Calculated properties

Formula  Symmetry  Case  Theory  Result
(100) CoO₄S surface  Pnma, orthorhombic  O-terminated, with S and 3 O beneath  r2SCAN+U  moment within spheres of topmost atoms (Co) 2.53 μB
(110) AlGe₆Pr₂ surface  C2/m, monoclinic  terminated by 2 Ge, with Ge beneath  r2SCAN  surface energy 0.9 J/m2